formula & case & functional & remark & minimum removal energy over the sites sampled, any ligands coming from the surface [eV] \\
\hline
clean InP(110) surface after uptake of 20.4 F atoms/nm² & removal of one surface atom as InF(g), 1.47 nm² cell & RPBE//r²SCAN+rVV10 & not checked against measurements; a rebuilt layer, which a real surface needn't reach; an upper bound & 2.51 \\
tungsten (110) surface, bare before adsorption, with 10.6 × 10¹⁴ Br atoms/cm² adsorbed & removal of one surface atom as WBr5(g), 0.85 nm² cell & rev-vdW-DF2//r²SCAN+rVV10 & not checked against measurements; an upper bound & 5.33 \\
diamond(111), with one H on each top C atom, after replacing 9.1 H per nm² by F & removal of one surface atom as CF2(g), 0.88 nm² cell & RPBE//r²SCAN+rVV10 & not checked against measurements; an upper bound & 7.18 \\
clean GaAs(110) surface after uptake of 13.3 H atoms/nm² & removal of one surface atom as AsH3(g), 1.35 nm² cell & rev-vdW-DF2//r²SCAN+rVV10 & not checked against measurements; a rebuilt layer, which a real surface needn't reach; an upper bound & 0.25 \\
initially bare NiSi(010), in the setting Pnma, whose b is the shortest axis, after adsorbing 7.1 S per nm² & removal of one surface atom as Ni(g), 1.13 nm² cell & rev-vdW-DF2//r²SCAN+rVV10 & not checked against measurements; a rebuilt layer, which a real surface needn't reach; an upper bound; the starting surface has a lower form & 6.01 \\
rearranged form of bare C54-TiSi2(001), after adsorbing 11.5 Br per nm² & removal of one surface atom as SiBr4(g), 1.57 nm² cell & RPBE//r²SCAN+rVV10 & not checked against measurements; a rebuilt layer, which a real surface needn't reach; an upper bound & -0.44 \\
surface obtained from hydroxylated MgO(111) (13.1 bridging OH per nm²) by 6.6 OH-to-Br substitutions per nm² & removal of one surface atom as MgBr2(g), 0.92 nm² cell & HSE06//r²SCAN+rVV10 & not checked against measurements; a rebuilt layer, which a real surface needn't reach; an upper bound & 1.36 \\
clean ZrN(100) surface after uptake of 14.3 H atoms/nm² & removal of one surface atom as Zr(g), 0.84 nm² cell & rev-vdW-DF2//r²SCAN+rVV10 & not checked against measurements; a rebuilt layer, which a real surface needn't reach; an upper bound & 9.37 \\
initially bare 4H-SiC(11$\bar{2}$0) slab + 7.5 H nm⁻² & removal of one surface atom as CH4(g), 1.07 nm² cell & rev-vdW-DF2//r²SCAN+rVV10 & not checked against measurements; an upper bound & 4.36 \\
initially clean cubic TaN(100) after adsorption of 7.8 H atoms per nm² & removal of one surface atom as TaH(g), 0.77 nm² cell & r²SCAN+rVV10 & not checked against measurements; a rebuilt layer, which a real surface needn't reach; an upper bound; r2SCAN+rVV10's magnetism here may be an artefact; the starting surface has a lower form & 8.71 \\
palladium (111) surface, bare before adsorption, with 1.3 × 10¹⁴ O atoms/cm² adsorbed & removal of one surface atom as Pd(g), 0.79 nm² cell & r²SCAN+rVV10 & not checked against measurements; an upper bound; its electronic state is in doubt; r2SCAN+rVV10's magnetism here may be an artefact & 5.73 \\
iridium (100) surface, bare before adsorption, with 20.4 × 10¹⁴ Cl atoms/cm² adsorbed & removal of one surface atom as IrCl3(g), 1.18 nm² cell & RPBE//r²SCAN+rVV10 & not checked against measurements; a rebuilt layer, which a real surface needn't reach; an upper bound; r2SCAN+rVV10's magnetism here may be an artefact & 0.15 \\
Br/Si(111), coverage 11.7 Br nm⁻², adsorbed on the clean 2×2 adatom/rest-atom reconstruction & removal of one surface atom as SiBr2(g), 1.53 nm² cell & RPBE//r²SCAN+rVV10 & not checked against measurements; a rebuilt layer, which a real surface needn't reach; an upper bound; this coverage is unstable against its neighbours, or a lower structure was missed & 0.04 \\
restructured fluorinated hexagonal La$_{2}$O$_{3}$(0001) bearing F, with 1.7 HF nm⁻² adsorbed & removal of one surface atom as H2O(g), 1.20 nm² cell & HSE06//r²SCAN+rVV10 & not checked against measurements; a rebuilt layer, which a real surface needn't reach; an upper bound & 1.28 \\
clean TiN(100) surface after uptake of 8.4 I atoms/nm² & removal of one surface atom as TiI(g), 0.71 nm² cell & RPBE//r²SCAN+rVV10 & not checked against measurements; an upper bound & 5.50 \\
GaN(0001), with OH on three in four of the top Ga atoms and H2O on the rest, after adsorbing 7.6 HCl per nm² & removal of one surface atom as NH3(g), 1.05 nm² cell & HSE06//r²SCAN+rVV10 & not checked against measurements; a rebuilt layer, which a real surface needn't reach; an upper bound; the polar slab has an unscreened field; the starting surface has a lower form & 1.61 \\
initially bare rutile GeO2(110), after adsorbing 3.7 HCl per nm² & removal of one surface atom as GeCl4(g), 1.07 nm² cell & r²SCAN+rVV10 & not checked against measurements; an upper bound; sensitive to the slab's thickness & 5.13 \\
Ge(100)(2×1)-H (one H atop each dimer atom) with 3.1 Br per nm² substituted for H & removal of one surface atom as GeBr(g), 1.28 nm² cell & HSE06//r²SCAN+rVV10 & not checked against measurements; an upper bound & 4.85 \\
initially bare Si0.5Ge0.5(100), with buckled dimers (p(2×2)), after adsorbing 0.8 O per nm² & removal of one surface atom as SiO(g), 1.23 nm² cell & r²SCAN+rVV10 & not checked against measurements; a rebuilt layer, which a real surface needn't reach; an upper bound; one random arrangement of the alloy & 4.19 \\
initially bare Si-Co-Si-trilayer-terminated CoSi$_{2}$(111) after adsorption of 3.6 I per nm² & removal of one surface atom as CoI3(g), 1.10 nm² cell & RPBE//r²SCAN+rVV10 & not checked against measurements; an upper bound & 4.09 \\
tetragonal SrTiO$_{3}$(001) with SrO termination, initially bare, after uptake of 9.9 HCl/nm² & removal of one surface atom as H2O(g), 1.21 nm² cell & RPBE//r²SCAN+rVV10 & not checked against measurements; a rebuilt layer, which a real surface needn't reach; an upper bound & 0.83 \\
molybdenum (100) surface, bare before adsorption, with 7.6 × 10¹⁴ Br atoms/cm² adsorbed & removal of one surface atom as Mo(g), 0.79 nm² cell & RPBE//r²SCAN+rVV10 & not checked against measurements; an upper bound; r2SCAN+rVV10's magnetism here may be an artefact & 6.04 \\
ruthenium (10$\bar{1}$0) surface, bare before adsorption, with 17.4 × 10¹⁴ F atoms/cm² adsorbed & removal of one surface atom as RuF4(g), 0.92 nm² cell & rev-vdW-DF2//r²SCAN+rVV10 & not checked against measurements; a rebuilt layer, which a real surface needn't reach; an upper bound; its electronic state is in doubt; r2SCAN+rVV10's magnetism here may be an artefact & 1.07 \\
aluminum (100) surface, bare before adsorption, with 12.6 × 10¹⁴ S atoms/cm² adsorbed & removal of one surface atom as Al(g), 1.27 nm² cell & r²SCAN+rVV10 & not checked against measurements; a rebuilt layer, which a real surface needn't reach; an upper bound & 3.94 \\